Calculated properties

According to DFT-r2SCAN, the Σ21 (541)[-111] symmetric tilt grain boundary in bcc Ta (remark: not checked against measurements; may depend on the cell's size) has a work of separation of 4.33 J/m^2.

According to DFT-PBEsol, the Σ3 (110) twist grain boundary in fcc Cu (remark: not checked against measurements; a lower structure may exist; the cut leaves faces that lie above the crystal's plain ones) has a work of separation of 3.24 J/m^2.